DFT results

We ran DFT (r2SCAN) on IrPt4 [I4/m] and found that its electronic density of states near the Fermi level (within about 0.4 eV) is 1.334 states/eV per atom and its frequency of the highest optical mode at Γ in the computed cell is 192.0 1/cm.
When YGaAlN3 [P6_3mc] is calculated with PET-MAD-S 1.6 (machine-learned potential) (remark: without LO-TO splitting), the highest optical phonon frequency at Γ is 773 1/cm.
When Hf2CoN [Cmcm] is calculated with hybrid DFT (HSE06), the volume per atom is 13.7 A^3/atom.
When ordered AlAs0.8Sb0.2 [I-4] is calculated with DFT-PBEsol (remark: doubtful), the electron effective mass m* is 0.31 m_0.
We ran DFT-PBEsol on KZnP [P6_3/mmc] and found that its enthalpy of formation is -0.45 eV atom⁻¹.
When Ga2AlN2P [P3m1] (+2% biaxial (11-20) strain at constant perpendicular cell length) is calculated with LAK, the electronic density of states near the Fermi level (within about 0.2 eV) is 0.049 states/eV per atom.
When LiCa2NTe [P4/mmm] is calculated with optB88-vdW, the enthalpy of formation is -1.40 eV atom⁻¹.
When ScPt2Ga [P4/mmm] is calculated with PET-OMAD-S (machine-learned potential), the enthalpy of formation is -0.94 eV atom⁻¹.
When MgTi4AlC2 [P-6m2] (on the lattice of MgV4AlC2) is calculated with DFT-PBEsol, the electronic density of states near the Fermi level (within about 0.2 eV) is 0.635 states/eV per atom.
We ran PET-OMat-S (machine-learned potential) on Mo2Ru4AgAl [R-3m] (uniaxial strain ε = -1.2% along [0001]) (remark: without LO-TO splitting) and found that its highest optical phonon frequency at Γ is 365 1/cm.
We ran DFT (r2SCAN) on HfSnO4 [P2_1/m] and found that its cell parameter a is 5.916 Å, its b-axis length is 3.463 Å, its cell length c is 7.195 Å, its mass per unit volume is 8.714 g/cm3, its ⟨d_NN⟩ is 2.044 Å and its lattice parameter β (conventional cell) is 110.9 degrees.
When Na2ZnSiS4 [I-4] (at the lattice parameters of Na2ZnSiSe4) is calculated with SCAN+rVV10, the theoretical minimum direct band gap is 3.307 eV.